| Formula | Symmetry | System | Functional | Result | experiment |
|---|---|---|---|---|---|
| Al1 B2 N3 | #44 | - | HSE06 | theoretical least direct gap 4.69 eV; density 3.49 g/cm³; energy above competing phases 274 meV/atom | - |
| WRe3O (tungsten rhenium oxide) | #164 | - | r2SCAN | volume 14 Å³/atom | - |
| NaSnP (sodium tin phosphide) | #186 | - | r2SCAN+rVV10 | density 3.80 g/cm³; energy above competing phases -40 meV/atom; cohesive energy 3.11 eV/atom | - |
| RbAgAu4 | Cmmm | - | r2SCAN | resistivity at 300 K of a square wire 8 nm wide in r2SCAN 20.3 μΩ cm | - |
| Ge4 Hf4 O20 Pb1 Sr3 | #5 | - | HSE06 | theoretical band gap 5.1 eV | - |
| Sc2Zn2O (scandium zinc oxide) | #227 | - | r2SCAN+rVV10 | density 4.23 g/cm³; energy above competing phases 326 meV/atom; cohesive energy 4.18 eV/atom; states at Fermi level 0.46 per eV per atom | - |
| Zn2TaN3 (zinc tantalum nitride) | #44 | gap: HSE06, wavelength: 589, thickness: 500 | r2SCAN with independent particles and HSE06's gap, at long wavelengths | long-wave refractive index by independent particles 2.47; long-wave birefringence by independent particles 0.119 | - |
| MgAl2Si2 (magnesium aluminum silicide) | #164 | - | r2SCAN | volume 19 Å³/atom | - |
| O6 Te1 Ti2 | #5 | (0 0 1) surface | r2SCAN+rVV10 | surface energy 0.8 J/m2 | - |
| NaVO3 | Amm2 | - | r2SCAN+U | static dielectric constant 25 | NaVO3 (C2/c): static permittivity = 17 (single crystal, along c) |
| RbNaMgBr2Cl2 | Pmc21 | - | DD-r2SCANH with spin-orbit coupling | excess of the least direct gap over the band gap by DD-r2SCANH 0.00 eV | - |
| Hg2CdS3 | C2 | - | HSE06 | magnetic moment 0.0 μB/atom | - |